Computed values

LAK on r2SCAN geometries run on amorphous In-Ga-Zn-O (In:Ga:Zn = 1:3:2), In atom (with a share of the trapped electrons; neighbours O at 2.12, 2.15, 2.20 and 2.25 Å; nearest metal Ga at 2.64 Å; 2.21 Å from the defect) at an O vacancy (charge 0; the missing O was bonded to 3 In and 1 Ga; nearest metals Ga at 1.7 Å, In at 2.2 Å, In at 2.5 Å, In at 2.6 Å and Zn at 3.1 Å) (remark: such values missed their lab check, which had only other elements; a learned potential made the glass) finished: ¹¹⁵In quadrupolar coupling constant C_Q = 227 MHz, η (EFG) = 0.10
r²SCAN run on low-density a-InGaZnO4 (ρ = 4.75 g/cm³), In atom (bonded to 5 O; 3.56 Å from the defect) at an O vacancy holding one H (charge +1; as H on metal; the missing O was bonded to 1 In and 3 Zn; nearest metals Zn at 1.9 Å, In at 1.9 Å, Zn at 2.0 Å, Zn at 3.1 Å and Zn at 3.2 Å) (remark: such values missed their lab check, which had only other elements; a learned potential made the glass; the sign means little, as η is near 1) finished: ¹¹⁵In quadrupolar coupling constant C_Q = 242 MHz, η (EFG) = 0.91
LAK on r2SCAN geometries run on amorphous indium gallium oxide with an atomic In:Ga ratio of 1:1, In atom (bonded to 6 O; 4.00 Å from the defect) at an O vacancy holding one H (charge -1; as H on metal; the missing O was bonded to 2 In and 1 Ga; nearest metals In at 1.8 Å, In at 2.1 Å, Ga at 2.1 Å, In at 3.7 Å and Ga at 3.7 Å) (remark: such values missed their lab check, which had only other elements; a learned potential made the glass; metals trap two of the electrons, and in HSE06 such forms are almost never as stable as charge +1; the sign means little, as η is near 1) finished: ¹¹⁵In quadrupolar coupling constant C_Q = 142 MHz
r²SCAN run on amorphous In-Ga-Zn oxide (In:Ga:Zn = 4:2:3), In atom (bonded to 4 O; to 5 O without the defect; 2.03 Å from the defect) at an O vacancy holding one H (charge -1; as H on metal; the missing O was bonded to 1 In, 1 Ga and 2 Zn; nearest metals Zn at 1.6 Å, In at 2.0 Å, In at 2.2 Å, Zn at 2.3 Å and Ga at 3.0 Å) (remark: such values missed their lab check, which had only other elements; a learned potential made the glass; it may ionize in a larger cell; metals trap two of the electrons, and in HSE06 such forms are almost never as stable as charge +1) finished: ¹¹⁵In quadrupolar coupling constant C_Q = -79 MHz, η (EFG) = 0.81
LAK on r2SCAN geometries run on amorphous In-Ga-Zn-O (In:Ga:Zn = 2:1:1), In atom (bonded to 5 O; to 6 O without the defect; 2.13 Å from the defect) at an O vacancy (charge 0; the missing O was bonded to 1 In and 2 Ga; nearest metals Ga at 1.6 Å, Ga at 1.6 Å, In at 2.1 Å, Zn at 3.2 Å and In at 3.2 Å) (remark: such values missed their lab check, which had only other elements; a learned potential made the glass) finished: ¹¹⁵In quadrupolar coupling constant C_Q = -294 MHz
r²SCAN run on amorphous In-Ga-Zn oxide (In:Ga:Zn = 2:2:1), In atom (bonded to 5 O; 3.40 Å from the defect) at interstitial H (charge -1; as H on metal; nearest metals In at 1.8 Å, Ga at 1.9 Å, Zn at 3.3 Å, In at 3.4 Å and In at 3.4 Å) (remark: such values missed their lab check, which had only other elements; a learned potential made the glass; usually not the lowest form at this charge; includes a lasting rearrangement of the glass) finished: ¹¹⁵In quadrupolar coupling constant C_Q = -95 MHz, η (EFG) = 0.87
r2SCAN with semicore states run on amorphous indium gallium oxide with an atomic In:Ga ratio of 3:1, In atom (bonded to 6 O at 2.12 to 2.30 Å), quenched structure 4, no defects (remark: such values missed their lab check, which had only other elements; a learned potential made the glass) finished: ¹¹⁵In quadrupolar coupling constant C_Q = 163 MHz
HSE06 on r2SCAN geometries run on amorphous indium zinc oxide with an atomic In:Zn ratio of 2:1, In atom (bonded to 6 O at 2.10 to 2.62 Å), quenched structure 1, no defects (remark: such values missed their lab check, which had only other elements; a learned potential made the glass; the sign means little, as η is near 1) finished: ¹¹⁵In quadrupolar coupling constant C_Q = 209 MHz
LAK on r2SCAN geometries run on amorphous In-Ga-Zn-O (In:Ga:Zn = 3:1:2), In atom (bonded to 5 O; 2.70 Å from the defect) at interstitial H (charge +1; as a hydroxyl; nearest metals Zn at 2.4 Å, In at 2.7 Å, In at 2.7 Å, In at 2.7 Å and Ga at 3.4 Å) (remark: such values missed their lab check, which had only other elements; a learned potential made the glass) finished: ¹¹⁵In quadrupolar coupling constant C_Q = 151 MHz
r2SCAN with semicore states run on amorphous indium zinc oxide with an atomic In:Zn ratio of 1:1, In atom (bonded to 5 O at 2.05 to 2.34 Å), quenched structure 1, no defects (remark: such values missed their lab check, which had only other elements; a learned potential made the glass) finished: ¹¹⁵In quadrupolar coupling constant C_Q = -307 MHz
r²SCAN run on amorphous In-Ga-Zn-O (In:Ga:Zn = 5:1:3), In atom (bonded to 5 O and 1 H; to 5 O without the defect; 2.30 Å from the defect) at an O vacancy holding two H (charge +2; as one H on metal and a hydroxyl; the missing O was bonded to 3 In and 1 Ga; nearest metals Ga at 1.8 Å, In at 2.3 Å, In at 2.3 Å, In at 2.3 Å and In at 3.5 Å) (remark: such values missed their lab check, which had only other elements; a learned potential made the glass) finished: ¹¹⁵In quadrupolar coupling constant C_Q = -281 MHz, η (EFG) = 0.25
r²SCAN run on amorphous In-Ga-Zn-O (In:Ga:Zn = 10:1:1), In atom (bonded to 6 O; 2.65 Å from the defect) at an O vacancy holding two H (charge +2; as one H on metal and a hydroxyl; the missing O was bonded to 4 In; nearest metals In at 2.1 Å, In at 2.2 Å, In at 2.3 Å, In at 2.3 Å and In at 3.4 Å) (remark: such values missed their lab check, which had only other elements; a learned potential made the glass) finished: ¹¹⁵In quadrupolar coupling constant C_Q = 195 MHz, η (EFG) = 0.15
r²SCAN run on amorphous indium gallium oxide with an atomic In:Ga ratio of 2:1, In atom (neighbours O at 2.09, 2.10, 2.17 and 2.26 Å; H at 1.77 Å; nearest metal In at 3.24 Å; 1.77 Å from the defect) at an O vacancy holding one H (charge +1; as H on metal; the missing O was bonded to 2 In and 1 Ga; nearest metals In at 1.9 Å, In at 2.1 Å, Ga at 2.6 Å, Ga at 3.1 Å and Ga at 3.3 Å) (remark: such values missed their lab check, which had only other elements; a learned potential made the glass) finished: ¹¹⁵In quadrupolar coupling constant C_Q = -197 MHz, η (EFG) = 0.52
HSE06 on r2SCAN geometries run on amorphous In-Ga-Zn oxide (In:Ga:Zn = 3:1:1), In atom (bonded to 5 O; 2.19 Å from the defect) at an O vacancy (charge +2; the missing O was bonded to 2 In and 1 Ga; nearest metals Ga at 1.9 Å, In at 2.2 Å, In at 2.2 Å, In at 3.4 Å and In at 3.8 Å) (remark: such values missed their lab check, which had only other elements; a learned potential made the glass; includes a lasting rearrangement of the glass) finished: ¹¹⁵In quadrupolar coupling constant C_Q = -101 MHz
LAK on r2SCAN geometries run on amorphous form of In2O3, In atom (bonded to 4 O and 1 H; to 5 O without the defect; 2.03 Å from the defect) at interstitial H (charge -1; as H on metal; nearest metals In at 2.0 Å, In at 2.0 Å, In at 2.6 Å, In at 2.8 Å and In at 3.4 Å) (remark: such values missed their lab check, which had only other elements; a learned potential made the glass; usually not the lowest form at this charge) finished: ¹¹⁵In quadrupolar coupling constant C_Q = 200 MHz
r2SCAN with semicore states run on amorphous In-Ga-Zn oxide (In:Ga:Zn = 3:2:1), In atom (bonded to 5 O at 2.10 to 2.24 Å), defect-free, quenched sample 2 (remark: such values missed their lab check, which had only other elements; a learned potential made the glass) finished: ¹¹⁵In quadrupolar coupling constant C_Q = 267 MHz